[r²SCAN] Al in Fm-3m, #225, defect pair of copper and off-center fluorine, each replacing one aluminum atom,, cell with 108 lattice sites, actual separation 4.26 Å, nominal site separation 2.82 Å, no bridging host atom, F 3-fold coordinated to Al: shortest fluorine-aluminum distance = 1.94 Å, offset Δr(F) from the lattice site = 1.56 Å
[r²SCAN+rVV10] one cobalt atom on an unsupported 1H-phase MoTe2 monolayer with one tellurium vacancy on the upper side, at the site where it settles coming from above (remark: this method missed its lab check): z (mid-plane of the sheet = 0) = 1.23 Å